Computed values

Crystal	Space group	System	Method	Remark	Result
the gas-phase dissociative electron attachment e⁻ + GeFCl → GeF⁻ + Cl	-	-	ωB97M-V//ωB97X-D3(BJ)	not checked against measurements	0 K thermochemical threshold energy 3.32 eV
adsorbate-free Mo (110) facet	-	C atom (bonded to 2 H, C and Ga) of intact adsorbed GaEt3, adsorbate coverage of 0.89 per nm²	PBEsol ΔSCF on r²SCAN+rVV10 geometries	not checked against measurements; at best metastable, as a reacted form is lower	core-level C 1s binding-energy shift (relative to C bonded to 2 H, C and Ga in gaseous GaEt3, after adding the adsorbate-free surface's work function) -1.03 eV
bare (111) face of copper	-	reaction Hthd → thd* + H* (by O-H scission; Hthd = 2,2,6,6-tetramethyl-3,5-heptanedione (enol)), 1.48 nm² slab cell, gas phase at 10 Pa	transition-state theory on optB88-vdW//r²SCAN+rVV10	r2SCAN+rVV10 missed its lab check on sticking probabilities; assumes that the H is carried off	base-10 logarithm of the per-site net rate in s⁻¹ at 150 °C, assuming no competing reactions -1.4; base-10 logarithm of the per-site net rate in s⁻¹ at 250 °C, assuming no competing reactions -1.1; base-10 logarithm of the per-site net rate in s⁻¹ at 350 °C, assuming no competing reactions -0.9; base-10 logarithm of the per-site net rate in s⁻¹ at 450 °C, assuming no competing reactions -0.7
amorphous Al<sub>2</sub>O<sub>3</sub> bearing 7.2 OH groups per square nanometer	-	C atom (bonded to H and 2 C; one of 5 alike) of intact adsorbed aniline, adsorbate coverage of 0.90 per nm²	r²SCAN on r²SCAN+rVV10 geometries	one small patch, and a learned potential made the glass; the surface is metastable, as it has a lower form	ground-state Bader charge of C 0.17 e; final-state partial charge on C from Bader analysis, including the charge of the core hole -1.23 e; adsorbate Bader electron gain in the core-hole state (overstates charge transfer) 0.08; highest minus lowest initial-state C 1s core-level shift (CLS) among like atoms 0.17 eV
Al atom dissolved interstitially in amorphous W<sub>64</sub>B<sub>20</sub>N<sub>16</sub>	-	initially placed in the largest voids and relaxed, averaged over sites	RPBE on r²SCAN geometries	not checked against measurements; a learned potential made the glass	solution energy with respect to elemental bulk Al 0.53 eV
β-brass (CuZn)	Pm-3m	r2SCAN structure	HSE06 + Boltzmann transport with a constant mean free path	the same calculation in r2SCAN missed its lab check	ordinary R<sub>H</sub> (295 K, B → 0) 0.444 ×10⁻¹⁰ m³/C
Bi adatom on free-standing single-layer 1T-PtSe<sub>2</sub> with a V_Pt monovacancy	-	-	HSE06+rVV10 on r²SCAN+rVV10 geometries	not checked against measurements	crossing barrier from the upper face to the lower face, with the landed adatom as initial state 1.65 eV; penetration barrier from below, relative to the landing site 3.28 eV
Li<sub>2</sub>Ca<sub>2</sub>Ta<sub>3</sub>O<sub>10</sub>	No. 139	DFT-r2SCAN optimised crystal structure	LAK + Boltzmann transport with a constant relaxation time	the same calculation in r2SCAN missed its lab check on Hall coefficients for a constant mean free path; so anisotropic that a polycrystal's value can lie far from the mean; numerically unsure, as it hardly conducts in one direction	295 K ordinary Hall coeff. (low field, B along a, − for electrons, + for holes) -0.262 ×10⁻¹⁰ m³/C; normal Hall coefficient at 295 K in a weak magnetic field parallel to c (negative for n-type conduction) -13.8 ×10⁻¹⁰ m³/C; orientationally averaged weak-field ordinary Hall coefficient at 295 K -4.78 ×10⁻¹⁰ m³/C
h-BN	-	pair made of a B-site vacancy and N-site O, at the measured lattice, charge -2, atom: N with 3 B at 1.43 to 1.65 Å, 1.8 Å from the defect	PBEsol ΔSCF on r²SCAN geometries	such values missed their lab check	change in nitrogen 1s binding energy from its perfect-crystal value -3.02 eV
amorphous indium zinc oxide with an atomic In:Zn ratio of 2:1	-	In atom (bonded to 5 O at 2.05 to 2.20 Å), quenched structure 2, no defects	HSE06 on r²SCAN geometries	such values missed their lab check, which had only other elements; a learned potential made the glass	QCC C_Q for In-115 332 MHz
the gas-phase reaction CoCp(CO) + SiF(OH)(OSiH3)2 → CoH(OSiF(OSiH3)2)Cp(CO)	-	second reactant: a molecular model of a silanol beside a fluoride; surface modeled: silica	ωB97X-D3(BJ)	-	Co Hirshfeld charge (first reactant) 0.15 e; length of the hydrogen–oxygen bond that reacts in the second reactant 0.96 Å; H–O Mayer bond order in the second reactant (reacting bond) 0.93
CsCl-type ScIr	-	DFT-r2SCAN optimised crystal structure	r²SCAN + SOC + Boltzmann transport with a constant mean free path	not checked against measurements	three-axis average of the transverse orbital MR at a field-mean free path product of 100 T nm 4.7 %; three-axis average of the transverse orbital MR at a field-mean free path product of 1000 T nm 130 %; orbital contribution to the longitudinal magnetoresistance at Bλ = 100 T nm, averaged over x, y and z 0.78 %; orbital contribution to the longitudinal magnetoresistance at Bλ = 1000 T nm, averaged over x, y and z 7.1 %
beta-Si<sub>3</sub>N<sub>4</sub>	No. 176	pair made of a Si-site vacancy and Si-site P, charge -3, atom: N with 2 Si at 1.61 to 1.62 Å, 1.9 Å from the defect	r2SCAN	-	ground-state Bader charge of N -2.22 e; change in N Bader charge relative to the perfect crystal 0.09 e
gaseous TaCl4(AsH3)	-	name: (arsine)tetrachlorotantalum	ωB97M-V//ωB97X-D3(BJ)	not checked against measurements	adiabatic ionization energy 6.96 eV
electron-induced dipolar dissociation of gaseous CoOCl<sub>2</sub> into O⁻ and CoCl<sub>2</sub>⁺	-	-	B2GP-PLYP-D3(BJ)//ωB97X-D3(BJ)	not checked against measurements	0 K thermochemical threshold energy 10.28 eV
AlOF (amorphous)	-	ligand transfer F* + SiHCl(CH3)2 → Cl* + SiHF(CH3)2, which hands Cl to a top Al atom (originally bonded to 4 F and 2 O), in-plane supercell area: 1.39 nm2	transition-state theory on r²SCAN+rVV10	this method missed its lab check on barriers; one site of one small amorphous model; the starting site has a lower form	log10 of the rate per empty site in s⁻¹ for gas-phase reactant at 1 Torr crossing the barrier at 150 °C -4.8; log10 of the rate per empty site in s⁻¹ for gas-phase reactant at 1 Torr crossing the barrier at 250 °C -3.8; log10 of the rate per empty site in s⁻¹ for gas-phase reactant at 1 Torr crossing the barrier at 350 °C -3.0; common logarithm of the elementary-step rate constant in s⁻¹ at 150 °C, referenced to the adsorbed state -1.6; common logarithm of the elementary-step rate constant in s⁻¹ at 250 °C, referenced to the adsorbed state 1.1; common logarithm of the elementary-step rate constant in s⁻¹ at 350 °C, referenced to the adsorbed state 2.9